| formula | case | method | remark | result |
|---|---|---|---|---|
| the reaction Mo((CH3)3CN)2(N(CH3)2)2* → Mo((CH3)3CN)2(N(CH3)2)* + N(CH3)2* on Mo(110) precovered with 3.4 N(CH3)2 per nm² | 1.75 nm² cell | harmonic transition-state theory on RPBE//rev-vdW-DF2 | may be too fast, as any rise to the separated fragments isn't counted; the reactant is unbound in this method, so this means little | decadic logarithm of the forward rate coefficient in s⁻¹ at 200 °C -45.8; decadic logarithm of the forward rate coefficient in s⁻¹ at 300 °C -36.7; decadic logarithm of the forward rate coefficient in s⁻¹ at 400 °C -30.4 |
| the reaction CH2C(C)C(C)CO* → CH2C(C)CC* + CO* on Ru(0001) | - | harmonic transition-state theory on r2SCAN+rVV10//rev-vdW-DF2 | the same calculation in rev-vdW-DF2 missed its lab check on barriers | decadic logarithm of the forward rate coefficient in s⁻¹ at 200 °C 6.3; decadic logarithm of the forward rate coefficient in s⁻¹ at 300 °C 7.5; decadic logarithm of the forward rate coefficient in s⁻¹ at 400 °C 8.4; log10 kb (s⁻¹ per site, unit coverages) at 300 °C 0.5 |
| cyclo[CCHCH(O)CHCHCH]* + O* → cyclo[CCCH(O)CHCHCH]* + OH* on Ir(211) | - | harmonic transition-state theory on RPBE//rev-vdW-DF2 | - | log10 of the forward rate constant in s⁻¹ at 200 °C, per site at unit coverages -3.9; log10 of the forward rate constant in s⁻¹ at 300 °C, per site at unit coverages -0.9; log10 of the forward rate constant in s⁻¹ at 400 °C, per site at unit coverages 1.2; log10 kb (s⁻¹ per site, unit coverages) at 300 °C 0.1 |
| the reaction Al(CH3)F2* → Al(CH3)F* + F* on Rh(111) | - | harmonic transition-state theory on rev-vdW-DF2 | this method missed its lab check on barriers; the saddle has no imaginary mode on a rigid slab | decadic logarithm of the forward rate coefficient in s⁻¹ at 200 °C 1.4; decadic logarithm of the forward rate coefficient in s⁻¹ at 300 °C 3.5; decadic logarithm of the forward rate coefficient in s⁻¹ at 400 °C 5.0; log10 kb (s⁻¹ per site, unit coverages) at 300 °C 10.2; log10 of the reactive sticking coefficient at 300 °C -3.3 |